Computed values

## MnCoPt2 (Pmmm)
PBEsol results
electronic density of states near the Fermi level (within about 0.4 eV): 1.008 states/eV per atom
largest local magnetic moment (spin contribution): 3.337 Bohr magnetons

## PbRuSe4 (Cmmm)
vdW-DF-cx results
electronic density of states near the Fermi level (within about 0.4 eV): 1.231 states/eV per atom
largest local magnetic moment (spin contribution): 0.001 Bohr magnetons

## FePtAuNi (Pmmm)
PBE results
electronic density of states near the Fermi level (within about 0.4 eV): 0.988 states/eV per atom
largest local magnetic moment (spin contribution): 3.196 Bohr magnetons

## NbW2Mo2Si10 (Fmmm), biaxially strained by +1.6% in the (100) plane, cell otherwise fixed
PBE results
electronic density of states near the Fermi level (within about 0.4 eV): 0.222 states/eV per atom

## thiospinel CoNi2S4 (Fd-3m), -1% biaxial strain in the (100) plane
LDA results
electronic density of states near the Fermi level (within about 0.4 eV): 0.559 states/eV per atom
energy difference ΔE with respect to the unstrained lattice: 1.925 meV per atom
direction-averaged in-plane stress σip (positive for tension): -2.381 GPa

## Ru2NiAl3 (Pmmm), +2.25% uniaxial strain along [100]
PBEsol results
electronic density of states near the Fermi level (within about 0.4 eV): 0.376 states/eV per atom

## RuCo2NiSi8 (P2/m)
r2SCAN results
electronic density of states near the Fermi level (within about 0.4 eV): 0.323 states/eV per atom

## Co3Ni2Si10 (Immm)
PBE results
electronic density of states near the Fermi level (within about 0.4 eV): 0.223 states/eV per atom

## SrCa2Ni3O6 (Cmmm)
PBE results
electronic density of states near the Fermi level (within about 0.4 eV): 0.606 states/eV per atom
degree of spin polarisation around EF: -33.46 %
largest local magnetic moment (spin contribution): 0.339 Bohr magnetons

## Nb3ReS4Se4 (P3m1), at 4 GPa
rSCAN results
electronic density of states near the Fermi level (within about 0.4 eV): 0.662 states/eV per atom

## PbSi5Ge6 (P3m1)
RPBE results
electronic density of states near the Fermi level (within about 0.4 eV): 0.115 states/eV per atom

## TaCo2Al (P4/mmm), no spin
r2SCAN results
electronic density of states near the Fermi level (within about 0.4 eV): 0.925 states/eV per atom
E − E(FM start): 269.3 meV per Co atom

## Sn2Si4C3Ge3 (Cm), +2.4% isotropic strain within the (010) plane
SCAN results
electronic density of states near the Fermi level (within about 0.4 eV): 0.180 states/eV per atom

## NbMo7N8 (P3m1), -2% uniaxial strain along [0001]
LDA results
electronic density of states near the Fermi level (within about 0.4 eV): 0.430 states/eV per atom

## WGeSi2O8 (Pmmm)
optB86b-vdW results
electronic density of states near the Fermi level (within about 0.4 eV): 0.222 states/eV per atom

## Na2VAlO4 (C2/m), spins ferromagnetic
PBE results
electronic density of states near the Fermi level (within about 0.4 eV): 0.279 states/eV per atom
degree of spin polarisation around EF: 99.00 %
largest local magnetic moment (spin contribution): 1.488 Bohr magnetons